We ran PBEsol ΔSCF on r²SCAN+rVV10 geometries on a surface Rh atom (bonded to 9 Rh, and to O of the adsorbate; level with the adsorbate-free surface's top heavy atom; one of 2 alike) beside intact adsorbed CF3COOH on bare Rh(111) slab (adsorption density 1.01 nm⁻²) (remark: its lab check passed, but had no case like this) and found that its Fermi-referenced Rh 3d5/2 XPS binding energy calibrated to a single measured peak is 307.00 eV and its Rh 3d5/2 CLS relative to the substrate component is -0.22 eV.